First-principles data

Q: What does HSE06 at r²SCAN's lattice give for P on C's site next to vanadium (V, which isn't a vacancy) on Si's site in 4H-SiC [P63mc] (4H polytype, charge +1, Cs but nearly C3v symmetry, atom: the defect's P, with 3 Si and 1 V as neighbours)?
A: The single-atom (Einstein) wavenumber (stiffest axis, with all other atoms held) is 453 cm-1.

Q: What does r2SCAN meta-GGA give for the Sb_Si–S_Si complex in c-silicon (charge +1, C3v symmetry, atom: the defect's S, with 3 Si as neighbours)?
A: The single-atom (Einstein) wavenumber (stiffest axis, with all other atoms held) is 306 cm-1, the single-atom (Einstein) wavenumber (middle axis, with all other atoms held) is 304 cm-1, the single-atom (Einstein) wavenumber (softest axis, with all other atoms held) is 166 cm-1 and the single-atom (Einstein) wavenumber (stiffest axis, with all other atoms held, 64-site cell, one k-point) is 310 cm-1.

Task: estimate the r2SCAN meta-GGA result for the H_i–Zr_Hf complex in hafnium dioxide [Pca21, orthorhombic] (charge +1, C1 symmetry, atom: the defect's H, with 1 O, 1 Zr and 1 Hf as neighbours).
Answer: single-atom (Einstein) wavenumber (stiffest axis, with all other atoms held) 3466 cm-1, single-atom (Einstein) wavenumber (middle axis, with all other atoms held) 944 cm-1 and single-atom (Einstein) wavenumber (softest axis, with all other atoms held) 785 cm-1

Task: estimate the HSE06 at r²SCAN's lattice result for the Zr_Al–Si_Al complex in wurtzite aluminum nitride (charge +1, C1 symmetry, atom: the defect's Si, with 4 N as neighbours).
Answer: single-atom (Einstein) wavenumber (stiffest axis, with all other atoms held) 587 cm-1